r2SCAN-D4/SMD//B3LYP-D4 run on HF2⁻-mediated Hf–O bond breaking with NH4⁺ participation in the HfO2 model compound Hf(OH)3-OHf(OH)3 in water, 3 further explicit waters, etchant at 1 mol/L, its parts already together, a path on which the metal first binds the new group (remark: this method missed its lab check; includes the metal's uptake of water; the metal may hold too few waters; forms with a further bridge, which can be much lower, were left out) finished: ΔG of the reactant complex vs. separated reactants (25 °C) = -93.7 kJ mol⁻¹, relative free energy ΔG of IM1 at 25 °C (bond still intact, new ligand other than water at the metal centre, separated reactants taken as zero) = -160.4 kJ mol⁻¹, Gibbs energy at 25 °C of the second transition state, where the hafnium–fluorine bond forms, referenced to infinitely separated reactants = -119.0 kJ mol⁻¹, ΔG of the second intermediate vs. separated reactants (bond intact, new ligand other than H2O on the metal, 25 °C) = -172.7 kJ mol⁻¹, Gibbs free energy of TS3 (Hf-O bond cleavage) relative to the separated reactants at 25 °C = -125.8 kJ mol⁻¹, product-complex free energy at 25 °C, referenced to the free reactants = -157.5 kJ mol⁻¹
hybrid DFT (HSE06) run on 4H-SiC (space group P63mc, #186), P(Si)–N(i) pair, in its lowest form at each charge (remark: not checked against measurements) finished: formation energy change ΔE_form at the VBM for defect charge +1 and a -1.5% hydrostatic change in cell volume = 190 meV, formation energy change ΔE_form at the VBM for defect charge +1 and a +1.5% hydrostatic change in cell volume = -182 meV, ΔE_form (-2% biaxial strain, (001) plane, q = +1, EF at VBM) = 595 meV, ΔE_form (+2% biaxial strain, (001) plane, q = +1, EF at VBM) = -427 meV, change in defect formation energy at -1% strain under uniaxial stress along [100] for charge state +1, most favorable orientation, Fermi level at the VBM = 55 meV, change in defect formation energy at +1% strain under uniaxial stress along [100] for charge state +1, most favorable orientation, Fermi level at the VBM = -138 meV
r2SCAN+rVV10 run on (2×1)-reconstructed Si(100) surface with each dimer atom capped by a single F, etch step (*Si)2(*SiF)SiF → the surface without it + SiF2(g) (SiF2 leaving, with its neighbour's F; biaxially strained by +2%), 1.23 nm² cell (remark: this method missed its lab check on desorption; for the first to leave a perfect terrace) finished: ΔEr (final state: separated products) = 5.20 eV, desorption energy of the gas-phase product = 0.44 eV
PBEsol on HSE06 geometries run on monoclinic HfO2, W(Hf)–Zr(Hf) pair, charge 0, spin 1, about C1 symmetry, nucleus: Hf with 7 O at 2.05 to 2.24 Å, 3.42 Å from the atom with the most spin finished: local spin population from Voronoi analysis = 0.008 electrons
RPBE run on B diffusion along the Σ5 (001) twist grain boundary in fcc Ir (remark: the same calculation in r2SCAN missed its lab check; may depend on the cell's width) finished: boron interstitial migration energy in the [310] direction = 1.56 eV
r2SCAN+rVV10 run on WSe2 (tungsten selenide) (space group P63/mmc, #194), 2H polytype, in tension along [10-10], other stresses relaxed finished: transverse strain along [-12-10] at 1% tensile strain = -0.2 %, transverse strain along [-12-10] at 2.5% tensile strain = -0.5 %, transverse strain along [-12-10] at 5% tensile strain = -0.9 %, transverse strain along [-12-10] at 7.5% tensile strain = -1.3 %, transverse strain along [-12-10] at 10% tensile strain = -1.7 %, transverse strain along [-12-10] at 12.5% tensile strain = -2.1 %
LDA + Kubo-Greenwood on PBEsol geometries run on Al (space group Fm-3m, #225), random distribution of Cu on the Al sublattice, 12.0 per 100 lattice sites, atoms at rest, averaged over directions finished: residual electrical resistivity = 6.3 uOhm cm, concentration-normalised residual resistivity of the defects = 0.52 μΩ cm per % of sites
hybrid DFT (HSE06) run on interstitial O near the interface of amorphous HfO2 on amorphous Al2O3, 0.9 Å into the amorphous HfO2 from interface 1, bonded to 1 Hf + 1 O at charge +2, bonded to 2 Al + 1 Hf at charge -2, Fermi level at the VBM of amorphous HfO2, against O2 molecules (remark: one site in one model; includes a wider rearrangement of the stack; not converged with the cell's size; not checked against measurements) finished: E_form(q = +1) = -0.61 eV, E_form(q = 0) = 1.03 eV
rev-vdW-DF2 on r2SCAN+rVV10 geometries run on amorphous phase of As2Se3, reaction Se-Se + HCl → Se-Cl + H-Se of one molecule with one Se-Se bond, at one 2.33 Å bond picked as typical, with the attacked Se bonded to 1 Se and 1 As, and the leaving Se to 1 Se and 1 As at an angle of 108° to the bond (remark: the same calculation in r2SCAN+rVV10 missed its lab check on reaction energies; a learned potential made the glass; includes a settling of the glass itself) finished: net reaction energy E_rxn (reference: molecule in vacuum and empty glass matrix, negative values favorable) = 0.07 eV
DFT (r2SCAN) run on amorphous In2O3, H atom (of a hydroxyl; nearest O at 0.975 and 2.05 Å; its O has In at 2.17 Å (which has 4 O), In at 2.19 Å (6 O)) at interstitial H (charge -1; as a hydroxyl; nearest metals In at 2.5 Å, In at 2.6 Å, In at 2.7 Å, In at 2.9 Å and In at 3.0 Å) (remark: such values missed their lab check, which had only other elements; a learned potential made the glass; it may ionize in a larger cell; metals trap two of the electrons, and in HSE06 such forms are almost never as stable as charge +1) finished: nuclear quadrupole coupling constant C_Q of ²H = 0.266 MHz, asymmetry parameter η of the electric field gradient tensor = 0.04
harmonic transition-state theory on rev-vdW-DF2 run on the reaction SiCH3* → CH3* + Si* on Ni/Si-terminated NiSi(010) (axes b < a < c) (remark: this method missed its lab check on barriers) finished: lg(k_fwd/s⁻¹) at 200 °C = 3.3, lg(k_fwd/s⁻¹) at 300 °C = 4.8, lg(k_fwd/s⁻¹) at 400 °C = 5.9, log10 of the reverse rate constant in s⁻¹ at 300 °C, per site at unit coverages = 5.5
binary-encounter-Bethe (BEB) theory on G0W0 levels//ωB97X-D3(BJ) run on gaseous HfF2(OH), name: difluoro(hydroxo)hafnium (remark: not checked against measurements) finished: Maxwellian-averaged ionization rate coefficient at an electron temperature of 2 eV = 4e-16 m³/s, Maxwellian-averaged ionization rate coefficient at an electron temperature of 3 eV = 2.3e-15 m³/s, Maxwellian-averaged ionization rate coefficient at an electron temperature of 5 eV = 1.2e-14 m³/s, Maxwellian-averaged ionization rate coefficient at an electron temperature of 10 eV = 5.6e-14 m³/s
optB86b-vdW on r2SCAN geometries run on Ni2Si (space group Pnma), Hf on Ni's site, the lowest of the inequivalent sites, rich limits set by the pure elements or spontaneous vacancies, ignoring other compounds (remark: not checked against measurements) finished: Hf impurity formation energy in the Ni-rich limit, referenced to bulk Hf = 0.79 eV, Hf impurity formation energy in the Si-rich limit, referenced to bulk Hf = -0.02 eV
rev-vdW-DF2 run on hydroxylated m-ZrO2(-111) with 4.5 bridging OH/nm², band of the bend of OH bonded to Hf and two Zr (the lower in wavenumber of 2 such; one mode per cell) at the reacting site before the step O-HfCl3* + H2O → O-HfCl2(OH)* + HCl (earlier: HfCl4 binds at O-H and loses Cl as HCl), 1.3 nm² cell (remark: such values missed their lab check in r2SCAN+rVV10) finished: harmonic vibrational frequency = 638 cm⁻¹
r2SCAN ΔSCF on r2SCAN+rVV10 geometries run on clean C54 TiSi2(001) surface, N atom (bonded to 2 C and Ta; N-C 1.45 Å, N-Ta 1.98 Å) of intact adsorbed Ta(NMe2)5, coverage 0.64 per nm² (remark: not checked against measurements; the thin slab distorts; the surface is metastable, as it has a lower form; at best metastable, as a reacted form is lower) finished: initial-state part of the N 1s shift (relative to N bonded to 2 C and Ta in gaseous Ta(NMe2)5, 1.45, 1.45 and 1.98 Å from its heavy neighbours, after adding the adsorbate-free surface's work function) = 0.96 eV
PBE0-D3(BJ)/SMD//B3LYP-D4 with 12 explicit outer waters run on dissociation of [VOF(H2O)4]⁺ into [VOF(OH)(H2O)3] and H⁺ in aqueous solution (remark: the same calculation in ωB97M-V/SMD missed its lab check; the method's mean absolute error on like measurements is 2.2 log units; a structure keeps a stray imaginary mode) finished: pKa (25 °C) = 5.1